Al2MgSi2 [P-3m1, #164] was studied in r²SCAN, where its percent change in lattice parameter a per 1% change in volume equals 0.25 and its percent change in lattice parameter c per 1% change in volume equals 0.49.
CoPZr4 [P4/mcc, #124] was studied in r²SCAN, where its percent change in lattice parameter a per 1% change in volume equals 0.27 and its percent change in lattice parameter c per 1% change in volume equals 0.45.
Within r²SCAN, As3SbSi2Zn2 [C2, #5] is found to have a percent change in lattice parameter a per 1% change in volume of 0.33, a relative change in lattice constant b (%) for a volume expansion of 1% of 0.33 and a percent change in lattice parameter c per 1% change in volume of 0.34.
Within r²SCAN+rVV10, Mg3TeSe2 [Cc] is found to have a percent change in lattice parameter a per 1% change in volume of 0.33, a relative change in lattice constant b (%) for a volume expansion of 1% of 0.34 and a percent change in lattice parameter c per 1% change in volume of 0.33.
VO2(M2) [C2/m] was studied in r²SCAN+U, where its percent change in lattice parameter a per 1% change in volume equals 0.34, its relative change in lattice constant b (%) for a volume expansion of 1% equals 0.27 and its percent change in lattice parameter c per 1% change in volume equals 0.39.
Within r²SCAN, CuAu-ordered CuInS2 [P-4m2] is found to have a percent change in lattice parameter a per 1% change in volume of 0.32 and a percent change in lattice parameter c per 1% change in volume of 0.36.
Within r²SCAN, Ge3Sc5 [P6_3/mcm, #193] is found to have a percent change in lattice parameter a per 1% change in volume of 0.28 and a percent change in lattice parameter c per 1% change in volume of 0.45.
Within r²SCAN, CdHg2S4Zn [I-42m, #121] is found to have a percent change in lattice parameter a per 1% change in volume of 0.32 and a percent change in lattice parameter c per 1% change in volume of 0.35.
HgMoO4 [C2/c, #15] was studied in r²SCAN, where its percent change in lattice parameter a per 1% change in volume equals -0.09, its relative change in lattice constant b (%) for a volume expansion of 1% equals 0.69 and its percent change in lattice parameter c per 1% change in volume equals 0.24.
Mn3FeAl4 [P4/mmm] was studied in r²SCAN, where its percent change in lattice parameter a per 1% change in volume equals 0.25 and its percent change in lattice parameter c per 1% change in volume equals 0.50.
CoGaGe [P4/nmm, #129] was studied in r²SCAN, where its percent change in lattice parameter a per 1% change in volume equals 0.40 and its percent change in lattice parameter c per 1% change in volume equals 0.20.
Within r²SCAN, La5Sn3 [P63/mcm] is found to have a percent change in lattice parameter a per 1% change in volume of 0.24 and a percent change in lattice parameter c per 1% change in volume of 0.53.
PRu [Pnma, #62] was studied in r²SCAN, where its percent change in lattice parameter a per 1% change in volume equals 0.32, its relative change in lattice constant b (%) for a volume expansion of 1% equals 0.42 and its percent change in lattice parameter c per 1% change in volume equals 0.26.
MnP-type AsCo was studied in r²SCAN, where its percent change in lattice parameter a per 1% change in volume equals 0.24, its relative change in lattice constant b (%) for a volume expansion of 1% equals 0.31 and its percent change in lattice parameter c per 1% change in volume equals 0.45.
Within r²SCAN, SrAgP [P63/mmc] is found to have a percent change in lattice parameter a per 1% change in volume of 0.23 and a percent change in lattice parameter c per 1% change in volume of 0.54.
Within r²SCAN+rVV10, K4OBr2 [I4/mmm] is found to have a percent change in lattice parameter a per 1% change in volume of 0.34 and a percent change in lattice parameter c per 1% change in volume of 0.31.
Within r²SCAN, CrCuS2 [R3m, #160] is found to have a percent change in lattice parameter a per 1% change in volume of 0.40 and a percent change in lattice parameter c per 1% change in volume of 0.21.
kesterite AgCuSe4SnZn was studied in r²SCAN+rVV10, where its percent change in lattice parameter a per 1% change in volume equals 0.34 and its percent change in lattice parameter c per 1% change in volume equals 0.33.
C5NbZr4 [I4/mmm, #139] was studied in r²SCAN, where its percent change in lattice parameter a per 1% change in volume equals 0.33 and its percent change in lattice parameter c per 1% change in volume equals 0.33.
o-PSi was studied in r²SCAN+rVV10, where its percent change in lattice parameter a per 1% change in volume equals 0.08, its relative change in lattice constant b (%) for a volume expansion of 1% equals 0.07 and its percent change in lattice parameter c per 1% change in volume equals 0.85.
Bi3InS6 [R3m, #160] was studied in r²SCAN+rVV10, where its percent change in lattice parameter a per 1% change in volume equals 0.12 and its percent change in lattice parameter c per 1% change in volume equals 0.75.
Ca3IrO6 [P2_1/c, #14] was studied in r²SCAN, where its percent change in lattice parameter a per 1% change in volume equals 0.35, its relative change in lattice constant b (%) for a volume expansion of 1% equals 0.26 and its percent change in lattice parameter c per 1% change in volume equals 0.35.
CuF2MoO3 [P2_1/m, #11] was studied in r²SCAN, where its percent change in lattice parameter a per 1% change in volume equals 0.18, its relative change in lattice constant b (%) for a volume expansion of 1% equals 0.53 and its percent change in lattice parameter c per 1% change in volume equals 0.20.
CoGaMn2 [Imm2, #44] was studied in r²SCAN, where its percent change in lattice parameter a per 1% change in volume equals 0.26, its relative change in lattice constant b (%) for a volume expansion of 1% equals 0.36 and its percent change in lattice parameter c per 1% change in volume equals 0.38.
Within r²SCAN+rVV10, trigonal Te [P3_121, #152] is found to have a percent change in lattice parameter a per 1% change in volume of 0.53 and a percent change in lattice parameter c per 1% change in volume of -0.06.
Within r²SCAN, BaCu2S4Sn [P3_121, #152] is found to have a percent change in lattice parameter a per 1% change in volume of 0.34 and a percent change in lattice parameter c per 1% change in volume of 0.31.
Al2CoY [Cmcm, #63] was studied in r²SCAN, where its percent change in lattice parameter a per 1% change in volume equals 0.21, its relative change in lattice constant b (%) for a volume expansion of 1% equals 0.54 and its percent change in lattice parameter c per 1% change in volume equals 0.25.
BiO9V3 [C222_1, #20] was studied in r²SCAN, where its percent change in lattice parameter a per 1% change in volume equals 0.19, its relative change in lattice constant b (%) for a volume expansion of 1% equals 0.45 and its percent change in lattice parameter c per 1% change in volume equals 0.35.
orthorhombic-I O2Zr was studied in r²SCAN, where its percent change in lattice parameter a per 1% change in volume equals 0.38, its relative change in lattice constant b (%) for a volume expansion of 1% equals 0.35 and its percent change in lattice parameter c per 1% change in volume equals 0.27.
Bi2MgSn [I-42d, #122] was studied in r²SCAN+rVV10, where its percent change in lattice parameter a per 1% change in volume equals 0.34 and its percent change in lattice parameter c per 1% change in volume equals 0.31.
BaGdO3 [Imma, #74] was studied in r²SCAN, where its percent change in lattice parameter a per 1% change in volume equals 0.37, its relative change in lattice constant b (%) for a volume expansion of 1% equals 0.39 and its percent change in lattice parameter c per 1% change in volume equals 0.25.
Within r²SCAN, BaCo2Ge2 [I4/mmm, #139] is found to have a percent change in lattice parameter a per 1% change in volume of 0.27 and a percent change in lattice parameter c per 1% change in volume of 0.45.